DFT results

cobalt dioxide (CoO2), freestanding sheet, uniaxially strained in-plane by +0.8%, normal to a shortest lattice vector by GGA-PBEsol -> magnetic moment per atom 0.33 Bohr magnetons per atom
TiSi (Cmmm), +3% biaxial strain in the (001) plane, other dimensions held by GGA-PBEsol -> lowest Γ-point phonon frequency excluding acoustic modes (imaginary reported as negative) 129.5 cm-1
η2-AlCu, under uniaxial strain of +1.6% in the [100] direction, other dimensions fixed by GGA-PBEsol -> mean nearest-neighbour distance 2.462 Å, distance from copper to the closest atom in its first coordination shell 2.404 Å, distance from copper to the furthest atom in its first coordination sphere 2.758 Å
lithium tantalate (LiTaO3) (P4/mbm) by GGA-PBEsol -> calculated band-gap energy 2.35 eV; vs measured: LiTaO3 (R3c): band gap = 4.7 eV
ordered Ba0.5Ca0.5ZrO3 (Imm2), shear strain of +1.5% between the [001] and [010] directions by GGA-PBE -> calculated band-gap energy 3.73 eV
TiSiC2 (R3m), ε_[0001] = -1.6%, uniaxial by GGA-PBE -> cell volume per atom 11.7 Å³/atom
CSi3 (P3m1), +0.5% biaxial strain in the (0001) plane by GGA-PBEsol -> electronic density of states near the Fermi level (within about 0.2 eV) 0.186 states/eV per atom, elastic strain energy 0.192 meV per atom, avg. in-plane stress (+ = tension) 0.962 GPa
CdSiMoO6 (P312), +2.4% uniaxial strain along [1-100] by TPSS -> calculated direct band gap 2.168 eV